Computed values

Crystal	Case	Theory	Remark	Equivalent sphere diameter below which it is more stable than the monoclinic (P21/c) phase (at that phase's density) [nm]
Wulff-shaped particle of cubic (Fm-3m) ZrO2	bare, from bulk and surface energies alone	LDA on r2SCAN+rVV10 geometries	the same calculation in r2SCAN+rVV10 missed its lab check; rests on films that keep their phase only while their symmetry is held	2.3
a Wulff-shaped particle of non-polar orthorhombic (Pbcn) HfO2	with water at a chemical potential of -1.0 eV from a free molecule's energy at 0 K, from bulk and surface energies alone	PBEsol on r2SCAN+rVV10 geometries	the same calculation in r2SCAN+rVV10 missed its lab check; rough under about 2 nm	0.69
Wulff-shaped particle of tetragonal (P42/nmc) Hf0.5Zr0.5O2	with water at a chemical potential of -1.5 eV from a free molecule's energy at 0 K, from bulk and surface energies alone	PBEsol on r2SCAN+rVV10 geometries	the same calculation in r2SCAN+rVV10 missed its lab check; rough under about 2 nm	0.72